According to DFT-HSE06, Sr substituting for Ir (Sr_Ir) in arsenopyrite-type iridium pernitride (1 in 12) (remark: doubtful: it includes the strain energy of another functional's geometry) has a substitution energy of 2.81 eV.